Computed values

Experimentally, BiSbTe3 (R-3m) has a hole mass of 0.14 m_e (single crystal, cyclotron mass, field normal to sample surface, p-type metallic sample, Shubnikov-de Haas oscillations). BiSbTe3 [P2/m] was studied in HSE06 + spin-orbit coupling, where its conduction-band effective mass along the lightest axis equals 0.10 m₀, its electron effective mass along the heaviest direction equals 0.98 m₀, its electron density-of-states effective mass equals 0.29 m₀, its NC (300 K) equals 3.9e+18 per cm³, its hole mass equals 0.15 m₀ and its hole effective mass along the lightest direction equals 0.12 m₀.
Within HSE06 + spin-orbit coupling, Ag2HgSnTeSe3 [#8] is found to have a conduction-band effective mass along the lightest axis of 0.065 m₀, an electron effective mass along the heaviest direction of 0.074 m₀, an electron density-of-states effective mass of 0.053 m₀, a NC (300 K) of 3.1e+17 per cm³, a hole mass of 0.36 m₀ and a hole effective mass along the lightest direction of 0.15 m₀.
Ce3AgSiS7 [#173] was studied in HSE06, where its conduction-band effective mass along the lightest axis equals 0.64 m₀, its electron effective mass along the heaviest direction equals 1.5 m₀, its electron density-of-states effective mass equals 1.1 m₀, its NC (300 K) equals 2.7e+19 per cm³, its hole mass equals 2.1 m₀ and its hole effective mass along the lightest direction equals 1.6 m₀.
Within HSE06, Ba4Ir3O10 [#64] is found to have a conduction-band effective mass along the lightest axis of 1.3 m₀, an electron density-of-states effective mass of 4.8 m₀, a NC (300 K) of 2.6e+20 per cm³, a hole mass of 1.5 m₀, a hole effective mass along the lightest direction of 0.58 m₀ and a largest eigenvalue of the hole effective mass tensor of 43 m₀.